Q: What does PBE0-D3(BJ) give for the gas-phase reaction Ir(acac)(chd) → Ir(chd) + acac (acac: acetylacetonato, chd: 1,3-cyclohexadiene)?
A: The r(Ir-O), leaving ligand, reactant geometry is 2.030 Å, the summed Wiberg-Mayer bond order to the departing ligand is 0.78, the Q_Bader(L), L = leaving ligand, reactant geometry is -0.63 e and the vertical bond dissociation energy, electronic energy only is 593 kJ/mol.